Calculated properties

In experiments on In3Se4 (phase not stated), the optical gap is 0.55 eV (approximate, self-doped n-type). According to HSE06, In3Se4 [C2/m] has a calculated bandgap of 0.00 eV.
At the HSE06 level, a (11-20) surface slab of MgScIr2Ga2 (≈9 Å thick, Ga → Al substitution at the outermost Ga sites) shows a calculated bandgap of 0.00 eV.
According to PBEsol+DMFT, IrRu3O8 [Immm] has a calculated bandgap of 0.00 eV.
At the PBEsol0 level, Li2GeSO2 [Cc] shows a calculated bandgap of 3.18 eV.